Compound	System	Functional	Remark	Result
bare Cu(111)	Cl atom (in Cl2OP; bonded to P) of reacted POCl3 (split into Cl2OP (on Cu) and Cl (on Cu)), coverage 1.14 per nm²	RPBE ΔSCF on r2SCAN+rVV10 geometries	not checked against measurements; other products may be lower	Cl 2p3/2 XPS chemical shift referenced to Cl bonded to P in the free POCl3 molecule after addition of the adsorbate-free surface's work function -3.45 eV
bare Mo(110)	Cl atom (bonded to Ta, and to 2 Mo of the surface; one of 2 alike) of intact adsorbed TaCl5, coverage 0.89 per nm²	r2SCAN ΔSCF on r2SCAN+rVV10 geometries	not checked against measurements; at best metastable, as a reacted form is lower	Cl 2p3/2 core-electron binding energy (CEBE) shift vs. isolated TaCl5 (Cl attached to Ta, 2.27 Å from the adjacent heavy atom), with the work function of the surface without adsorbate added -2.46 eV; initial-state part of the Cl 2p3/2 shift (relative to Cl bonded to Ta in gaseous TaCl5, 2.27 Å from its heavy neighbour, after adding the adsorbate-free surface's work function) 0.12 eV; final-state (screening) part of the Cl 2p3/2 shift (relative to Cl bonded to Ta in gaseous TaCl5, 2.27 Å from its heavy neighbour, after adding the adsorbate-free surface's work function) -2.58 eV